- Ru2Pt2GeSi3 in Pm: DFT-PBEsol (remark: doubtful: it includes the strain energy of another functional's geometry) heat of formation -0.6 eV per atom